Computed values

| Compound | Symmetry | System | Method | Remark | c-axis lattice parameter [Å] |
|---|---|---|---|---|---|
| Al4Se3S | No. 160 | Ga at the Al position (GaAl) (site 1 of 4), 1 in 16 | PBE+D3(BJ) | doubtful | 48.32 |